{"compound": "VHfGe", "space_group": "I4/mmm", "system": "(110) surface", "method": "r2SCAN", "E_surf [J/m^2]": 2.08}
{"compound": "La₄CaN₄", "space_group": "I4/m", "system": "(100) surface", "method": "r2SCAN", "E_surf [J/m^2]": 0.72}